Calculated properties

When P on In's site next to P on In's site in zinc-blende InP (space group F-43m) (charge +1, spin 1/2, about C1 symmetry, nucleus: In with 4 P at 2.54 to 2.67 Å, 2.55 Å from the atom with the most spin) is calculated with HSE (remark: this charge is never the stable one), the net spin on the atom (in its Voronoi cell) is 0.036 electrons, the net s spin on the atom (in its PAW sphere) is 0.007 electrons, the net p spin on the atom (in its PAW sphere) is 0.012 electrons and the net d spin on the atom (in its PAW sphere) is 0.008 electrons.
We ran binary-encounter-Bethe (BEB) theory on G0W0 levels//ωB97X-D3(BJ) on gaseous GeMe3Et (name: ethyltrimethylgermane) (remark: not checked against measurements) and found that its electron-impact ionization rate coefficient (Maxwellian electrons, kT = 2 eV) is 4.3e-16 m³/s, its electron-impact ionization rate coefficient (Maxwellian electrons, kT = 3 eV) is 3.8e-15 m³/s, its electron-impact ionization rate coefficient (Maxwellian electrons, kT = 5 eV) is 2.6e-14 m³/s and its electron-impact ionization rate coefficient (Maxwellian electrons, kT = 10 eV) is 1.4e-13 m³/s.
We ran binary-encounter-Bethe (BEB) theory on G0W0 levels//ωB97X-D3(BJ) on gaseous SF3Br (name: bromotrifluorosulfur) (remark: not checked against measurements) and found that its electron-impact ionization rate coefficient (Maxwellian electrons, kT = 2 eV) is 9.8e-17 m³/s, its electron-impact ionization rate coefficient (Maxwellian electrons, kT = 3 eV) is 1.1e-15 m³/s, its electron-impact ionization rate coefficient (Maxwellian electrons, kT = 5 eV) is 8.8e-15 m³/s and its electron-impact ionization rate coefficient (Maxwellian electrons, kT = 10 eV) is 5.5e-14 m³/s.
When Si on Se's site in free-standing monolayer PdSe2 (pentagonal) is calculated with r2SCAN+rVV10, the most stable charge with Fermi level in mid gap is 0.00 e.